anatase-type ZrO2 (I41/amd) / PBEsol / total energy relative to the CaF₂-type structure 4.07 meV atom⁻¹